{"formula": "Pt2Mo-type VNi₂", "xc": "DFT (r2SCAN)", "remark": "without LO-TO splitting", "highest zone-center phonon [cm-1]": 280}
{"formula": "PdIn₆Ga₂O₈", "sg": "Fm3̄m, #225", "case": "hole transport", "xc": "HSE06 with spin–orbit coupling", "remark": "The holes are so heavy that they may hop rather than move in bands, which the calculation assumes", "highest power factor over relaxation time (300 K) [×10¹⁰ W/(m K² s)]": 33, "highest power factor over relaxation time (600 K) [×10¹⁰ W/(m K² s)]": 42, "highest power factor over relaxation time (900 K) [×10¹⁰ W/(m K² s)]": 44}
{"formula": "Cu₂BeSiS₄", "sg": "I4̄2m, #121", "case": "300 K", "xc": "DFT (r2SCAN)", "cubic forces at classical thermal displacements percent of harmonic": 18, "four phonon percent of heat carrying phonons scattering": 11, "tunnelling percent of conductivity": 2}
{"formula": "GdMoN₃", "sg": "C2/c, #15", "case": "300 K", "xc": "DFT (r2SCAN)", "median speed (heat carriers along the best direction) [km/s]": 2.0, "median lifetime (heat carriers along the best direction) [ps]": 14}